First-principles data

[r2SCAN meta-GGA] Cu₂CdGe₅S₁₂ [I4̄, tetragonal], (100) face: surface energy = 0.7 J/m2